Simulation summary

Crystal	System	Theory	Remark	Self-interstitial formation energy E_f^SIA of Cu [eV]
Cu self-diffusion along the coincidence interface of Cu(111) with two sheets of graphene	12:13 coincidence cell, 16.1° rotation, graphene strained -1.5% and -1.5%	RPBE+D4	the same calculation in r2SCAN missed its lab check; an idealized interface; its dispersion energy is unsure	1.38